{"compound": "HfZrO4", "space_group": "Pc", "system": "Cr on Hf's site, polar orthorhombic phase, Hf and Zr in alternate (001) planes, charge -1, spin 3/2, about C1 symmetry, nucleus: O with 1 Cr at 2.10 Å, 2 Zr at 2.13 to 2.30 Å and 1 Hf at 2.24 Å, 2.1 Å from the atom with the most spin", "method": "r2SCAN on HSE06 geometries", "atomic spin population (Voronoi partitioning) [electrons]": 0.010}
{"compound": "freestanding (110)-oriented rutile GeO₂ (P42/mnm) film 6 cation layers thick", "system": "2×1 cell, bare, 2 Sc on Ge sites and 1 O vacancy per 36 Å² cell, dopants in the outermost cation layer", "method": "LDA on r2SCAN+rVV10 geometries", "remark": "not checked against measurements", "solution energy (taking up bixbyite Sc2O3 and giving off rutile GeO2) [eV per Sc]": 0.287, "doping-induced shift of the dopant-side vacuum level relative to the far-side vacuum level [eV]": -0.87}
{"compound": "CHOH adsorbed on C₆H₆-precovered Mo(110) with 1.7 C₆H₆ per nm²", "system": "periodic surface cell of 1.75 square nanometres", "method": "rev-vdW-DF2", "d(C_ads–Mo_surf), shortest [Å]": 2.13, "d(O_ads–Mo_surf), shortest [Å]": 2.32, "internal C-H bond length of the adsorbate [Å]": 1.14, "internal C-O bond length of the adsorbate [Å]": 1.48, "internal O-H bond length of the adsorbate [Å]": 0.98}
{"compound": "a 6-atom Rh cluster on bare IrO2(110)", "system": "lowest heaped or upright form", "method": "r2SCAN+rVV10", "remark": "the thin slab distorts", "min. d(Rh–Rh), intracluster [Å]": 2.44, "nearest-neighbour distance to surface O [Å]": 2.02, "net atomic charge summed over the cluster, Bader method [e]": 1.85, "net spin magnetization of the cluster by Hirshfeld partitioning [Bohr magnetons]": 1.9, "cluster–substrate binding energy excluding the relaxation of the detached cluster (positive = bound) [eV]": 13.34}
{"compound": "amorphous HfO₂ bearing 6.7 fluorine atoms per square nanometer", "system": "surface Hf atom (bonded to 3 O and 3 F; 2.7 Å below the adsorbate-free surface's top heavy atom) beside intact adsorbed N2H4, adsorbed at an areal density of 0.84/nm²", "method": "PBEsol ΔSCF on r2SCAN+rVV10 geometries", "remark": "its lab check passed, but had no case like this; one small patch, and a learned potential made the glass; the surface is metastable, as it has a lower form; a bond of the surface opens; less sure for a transition metal in a compound", "Hf 4f7/2 CLS relative to the substrate component [eV]": 0.83}
{"compound": "titanium nitride", "space_group": "No. 225", "system": "niobium interstitial migration", "method": "r²SCAN", "remark": "not checked against measurements; a lower path may be missing", "activation energy for migration in three dimensions [eV]": 1.96, "solution energy at the highest saddle point, relative to bulk Nb [eV]": 12.36}
{"compound": "Ti₂AlC", "space_group": "No. 194", "system": "helium interstitial migration", "method": "r2SCAN+rVV10 on rescaled r2SCAN geometries", "remark": "not checked against measurements", "diffusion barrier in the (001) plane without zero-point correction [eV]": 0.44, "ZPE-corrected (001) in-plane migration barrier (ZPE from r2SCAN) [eV]": 0.44}
{"compound": "SiH₃N(CH₃)₂ on Si-precovered (8.8 nm⁻²), Si-terminated C54-TiSi₂(111)", "system": "periodic surface cell of 1.36 square nanometres", "method": "r2SCAN+rVV10//rev-vdW-DF2", "remark": "the same calculation in rev-vdW-DF2 missed its lab check on clean surfaces", "chemisorption or physisorption energy (negative if bound) [eV]": -0.98}